[DFT-r2SCAN] tetragonal perovskite BaTiO₃, W atom occupying a Ti lattice site, site fraction 1/8 (remark: doubtful: the moment doesn't fit the electron count, so bands are partly filled on this k-mesh): net spin magnetic moment per cell = 0.889 Bohr magnetons, largest local spin magnetic moment μ_spin = 0.181 Bohr magnetons
[rVV10] trigonal Bi₂Sb₄Te₉ [P3m1, No. 156], neutral missing Sb atom (site 4 of 4), 45-atom supercell, referenced to the pure elements: defect formation energy = 1.8 eV
[DFT-r2SCAN] orthorhombic Nb₃Co₂RuSi₃ [Amm2, No. 38]: mass density = 7.792 g/cm³, mean nearest-neighbour distance = 2.447 angstrom, cell length a = 3.684 angstrom, unit-cell parameter b = 10.76 angstrom, lattice constant c = 6.255 angstrom, Ru–neighbour distance averaged over the 12 closest atoms = 2.696 angstrom
[rVV10] trigonal Hf₂SnS₄Se₂ [P3m1, No. 156], Bi atom occupying a S lattice site (site 4 of 4), site fraction 1/16: substitutional energy = 3.3 eV